Calculated properties

| Formula | Space group | Functional | Result |
|---|---|---|---|
| orthorhombic Ca₂AlCrO₅ | Ima2 | r2SCAN+U and HSE06 | second-order elastic constant C44 90.2 GPa; second-order elastic constant C55 72.0 GPa; second-order elastic constant C66 86.5 GPa |
| trigonal Pb₃Zr₂TiO₉ | P3m1 | r²SCAN | second-order elastic constant C11 233 GPa; second-order elastic constant C12 114 GPa; second-order elastic constant C13 73.2 GPa; second-order elastic constant C33 198 GPa; second-order elastic constant C44 18.1 GPa; second-order elastic constant C14 14.4 GPa |